Computed values

formula, symmetry, case, functional, result, experimental value
VNiGa, P63/mmc, -, DFT (r2SCAN), formation energy -0.35 eV per atom, -
Sm5TlGa2, I4/mcm, nonmagnetic calculation, DFT (r2SCAN), density 8.10 g/cm³; states at Fermi level 0.772 per eV per atom, -
LaRuSiN, P4/nmm, neutral nitrogen vacancy, DFT (r2SCAN), change of the net moment by a vacancy 0.00 μB, -
MnCo2Ga3, P4/mmm, -, DFT (r2SCAN), volume 12.4 Å³ per atom, -
hexagonal magnesium boron nitride(21-30), -, -, DFT (r2SCAN), surface energy 1.23 J/m², -
beryllium diphosphide, C2/c, -, DFT (r2SCAN), calculated least direct gap 1.16 eV, -
scandium monobromide(0001), R-3m, -, r²SCAN+D4, surface energy 0.10 J/m², -
LiCu6Al3, P2_1/m, -, DFT (r2SCAN), shear modulus 50 GPa; Young's modulus 131 GPa, -
ZrGe2, Cmcm, interstitial He, DFT (r2SCAN), binding energy of one added He atom -2.76 eV; volume that one added He atom takes up 8.3 Å³; change of the cell's net moment with one He atom added 0.00 μB, -
K4CaI6, R-3c, -, r²SCAN+rVV10, formation energy -1.73 eV per atom, -
Ag4CdGe2S7, Cc, -, r²SCAN+rVV10, formation energy -0.37 eV per atom, -
SrIn2Se4, Fddd, -, hybrid DFT (HSE06), calculated least direct gap 2.55 eV; calculated band gap with spin-orbit coupling 2.44 eV, -
L10 CoPt, P4/mmm, interstitial C, DFT (r2SCAN), binding energy of one added C atom -1.64 eV; volume that one added C atom takes up 6.1 Å³; change of the cell's net moment with one C atom added -1.04 μB, -
Rb2GeTeO6(0001), R3, -, band alignment in G0W0 (on r²SCAN's bands), ionisation energy by G0W0 4.87 eV; electron affinity by G0W0 at the most stable face -0.76 eV, -
RbTaB2O6, Pmn2_1, -, hybrid DFT (HSE06), calculated least direct gap 5.46 eV, -
platinum(100), Fm-3m, -, DFT (r2SCAN), surface energy 2.09 J/m², Pt (Fm-3m): mean surface energy 2.28 J/m² (polycrystal)